First-principles data

Calculations on the gas-phase dissociative ionization e⁻ + SiHCl2 → SiCl2⁺ + H + 2 e⁻ with ωB97M-V//ωB97X-D3(BJ) (remark: not checked against measurements) yield a thermodynamic threshold (T = 0 K) of 11.47 eV.
With CCSD(T)//ωB97X-D3(BJ), we obtain for the gas-phase DEA channel MgCl(OH) + e⁻ → MgCl + OH⁻ (remark: not checked against measurements) a thermodynamic threshold (T = 0 K) of 2.94 eV.
Calculations on the gas-phase dissociative ionization e⁻ + InMe(tBu) → InMe + tBu⁺ + 2 e⁻ with r2SCAN-D4//ωB97X-D3(BJ) (remark: not checked against measurements) yield a thermodynamic threshold (T = 0 K) of 7.38 eV.
Calculations on the gas-phase ion-pair formation e⁻ + Cu(NEtMe) → Cu⁻ + NEtMe⁺ (rearranged) + e⁻ with PBE0-D3(BJ)//ωB97X-D3(BJ) (remark: not checked against measurements) yield a thermodynamic threshold (T = 0 K) of 5.92 eV.
Calculations on the gas-phase dissociative electron attachment e⁻ + WCp(CO)(NO) → WCp(NO)⁻ + CO with ωB97M-V//ωB97X-D3(BJ) (remark: not checked against measurements; far from the other functionals; a ground state's spin is unsure) yield a thermodynamic threshold (T = 0 K) of 0.87 eV.
Calculations on the gas-phase dissociative ionization e⁻ + AcOMe → OAc⁺ (rearranged) + CH3 + 2 e⁻ (parent molecule: methyl acetate) with r2SCAN-D4//ωB97X-D3(BJ) yield a thermodynamic threshold (T = 0 K) of 11.21 eV.
Calculations on the gas-phase dissociative electron attachment e⁻ + SiI(OMe)2 → Si(OMe)2 + I⁻ with ωB97M-V//ωB97X-D3(BJ) (remark: not checked against measurements) yield a thermodynamic threshold (T = 0 K) of -1.82 eV.
With r2SCAN-D4//ωB97X-D3(BJ), we obtain for the gas-phase dissociative ionization e⁻ + B(vinyl)3 → B(vinyl)2⁺ + C2H3 + 2 e⁻ (remark: not checked against measurements) a thermodynamic threshold (T = 0 K) of 10.63 eV.
With r2SCAN-D4//ωB97X-D3(BJ), we obtain for the gas-phase dissociative electron attachment e⁻ + SiEt(NMe2) → Si(NMe2)⁻ + C2H5 (remark: not checked against measurements; a ground state's spin is unsure) a thermodynamic threshold (T = 0 K) of 2.29 eV.
Calculations on the gas-phase dissociative electron attachment e⁻ + SiMe3(iBu) → SiMe2(iBu) + CH3⁻ with B2GP-PLYP-D3(BJ)//ωB97X-D3(BJ) (remark: not checked against measurements) yield a thermodynamic threshold (T = 0 K) of 3.86 eV.
Calculations on the gas-phase dissociative electron attachment e⁻ + RhCp(C4H6) → RhCp⁻ + 1,3-C4H6 (ligand: butadiene) with ωB97M-V//ωB97X-D3(BJ) (remark: not checked against measurements) yield a thermodynamic threshold (T = 0 K) of 2.55 eV.
With B2GP-PLYP-D3(BJ)//ωB97X-D3(BJ), we obtain for the gas-phase dissociative ionization e⁻ + YCl3(SMe2) → YCl2(SMe2)⁺ + Cl + 2 e⁻ (remark: not checked against measurements) a thermodynamic threshold (T = 0 K) of 11.15 eV.
Calculations on the gas-phase reaction e + ScOF → ScF + O⁺ + 2e with r2SCAN-D4//ωB97X-D3(BJ) (remark: not checked against measurements) yield a thermodynamic threshold (T = 0 K) of 20.63 eV.
With B2GP-PLYP-D3(BJ)//ωB97X-D3(BJ), we obtain for the gas-phase ion-pair formation e⁻ + Mg(NMe2)2 → Mg(NMe2)⁺ + NMe2⁻ + e⁻ (remark: not checked against measurements; a ground state's spin is unsure) a thermodynamic threshold (T = 0 K) of 9.24 eV.
Calculations on the gas-phase dissociative ionization e⁻ + ZnH(NH2) → ZnH + NH2⁺ + 2 e⁻ with PBE0-D3(BJ)//ωB97X-D3(BJ) (remark: not checked against measurements) yield a thermodynamic threshold (T = 0 K) of 14.57 eV.
Calculations on the gas-phase dissociative ionization e⁻ + InMe3(NHMe2) → InMe3 + HNMe2⁺ + 2 e⁻ with ωB97M-V//ωB97X-D3(BJ) (remark: not checked against measurements) yield a thermodynamic threshold (T = 0 K) of 9.00 eV.
With r2SCAN-D4//ωB97X-D3(BJ), we obtain for gas-phase ion-pair production with cation rearrangement (e⁻ + TeO2F2 → TeO2F⁺ + F⁻ + e⁻) (remark: not checked against measurements) a thermodynamic threshold (T = 0 K) of 10.10 eV.
Calculations on the gas-phase ion-pair formation e⁻ + GeCl3(NSi2H6) → GeCl3⁻ + NSi2H6⁺ (rearranged) + e⁻ with r2SCAN-D4//ωB97X-D3(BJ) (remark: not checked against measurements) yield a thermodynamic threshold (T = 0 K) of 5.79 eV.
Calculations on the gas-phase dissociative ionization e⁻ + WO2(OiPr)2 → WO(OiPr)2 + O⁺ + 2 e⁻ with PBE0-D3(BJ)//ωB97X-D3(BJ) (remark: not checked against measurements) yield a thermodynamic threshold (T = 0 K) of 20.79 eV.
Calculations on the gas-phase ion-pair formation e⁻ + SnMe2(OH) → SnMe(OH)⁺ + CH3⁻ + e⁻ with ωB97M-V//ωB97X-D3(BJ) (remark: not checked against measurements) yield a thermodynamic threshold (T = 0 K) of 9.44 eV.
With B2GP-PLYP-D3(BJ)//ωB97X-D3(BJ), we obtain for the gas-phase dissociative electron attachment e⁻ + MeNHNH2 → NH2NHCH2⁻ (as loosely held pieces) + H (parent molecule: methylhydrazine) (remark: not checked against measurements) a thermodynamic threshold (T = 0 K) of 2.42 eV.
Calculations on the gas-phase dissociative ionization e⁻ + MeCp → C6H6 (SMILES CC1=CC=C[C]1) + H⁺ + 2 e⁻ (parent molecule: methylcyclopentadienyl radical) with r2SCAN-D4//ωB97X-D3(BJ) (remark: not checked against measurements) yield a thermodynamic threshold (T = 0 K) of 18.29 eV.
With B2GP-PLYP-D3(BJ)//ωB97X-D3(BJ), we obtain for the gas-phase ion-pair formation e⁻ + GaCl3(NCMe) → GaCl2(NCMe)⁺ + Cl⁻ + e⁻ (NCMe: acetonitrile) (remark: not checked against measurements) a thermodynamic threshold (T = 0 K) of 7.21 eV.
With CCSD(T)//ωB97X-D3(BJ), we obtain for the gas-phase reaction e + YCl3 → YCl2 + Cl⁺ + 2e (remark: not checked against measurements) a thermodynamic threshold (T = 0 K) of 18.20 eV.
Calculations on dissociative electron attachment to gas-phase IrCl(PF3) yielding Ir(PF3)⁻ + Cl with PBE0-D3(BJ)//ωB97X-D3(BJ) (remark: not checked against measurements; includes a large, rough spin-orbit shift; a ground state's spin is unsure) yield a thermodynamic threshold (T = 0 K) of 2.32 eV.
With r2SCAN-D4//ωB97X-D3(BJ), we obtain for the gas-phase dissociative electron attachment e⁻ + nPrOH → CH3CH2CH2O + H⁻ (parent molecule: 1-propanol) (remark: not checked against measurements) a thermodynamic threshold (T = 0 K) of 3.45 eV.
With ωB97M-V//ωB97X-D3(BJ), we obtain for the gas-phase DEA reaction SbCl2Br + e⁻ → SbCl2 + Br⁻ (remark: not checked against measurements) a thermodynamic threshold (T = 0 K) of -0.54 eV.
With r2SCAN-D4//ωB97X-D3(BJ), we obtain for the gas-phase dissociative electron attachment e⁻ + MoCl4(NCMe)2 → MoCl3(NCMe)2⁻ (as loosely held pieces) + Cl (NCMe: acetonitrile) (remark: not checked against measurements) a thermodynamic threshold (T = 0 K) of 1.48 eV.
Calculations on the gas-phase dissociative ionization e⁻ + InMe2(OH) → InMe(OH)⁺ + CH3 + 2 e⁻ with B2GP-PLYP-D3(BJ)//ωB97X-D3(BJ) (remark: not checked against measurements) yield a thermodynamic threshold (T = 0 K) of 9.21 eV.
Calculations on the gas-phase dissociative ionization e⁻ + SiF4(thf) → SiF4⁺ + THF + 2 e⁻ (thf: tetrahydrofuran) with ωB97M-V//ωB97X-D3(BJ) (remark: not checked against measurements) yield a thermodynamic threshold (T = 0 K) of 15.40 eV.
With B2GP-PLYP-D3(BJ)//ωB97X-D3(BJ), we obtain for the gas-phase ion-pair formation e⁻ + ReF → Re⁺ + F⁻ + e⁻ (remark: not checked against measurements; includes a large, rough spin-orbit shift; a ground state's spin is unsure) a thermodynamic threshold (T = 0 K) of 8.90 eV.
Calculations on the gas-phase ion-pair formation e⁻ + SnH2(OH2) → SnH2⁻ + H2O⁺ + e⁻ with r2SCAN-D4//ωB97X-D3(BJ) (remark: not checked against measurements) yield a thermodynamic threshold (T = 0 K) of 11.56 eV.